First-principles data

At the r2SCAN level, the (100) surface of CaMgCu (P4/nmm) (12.7 Å film) shows a mean distance to the nearest neighbour of 2.806 Å, a distance between the film's outermost nuclei of 10.80 Å and a shortest distance between two atoms of 2.613 Å.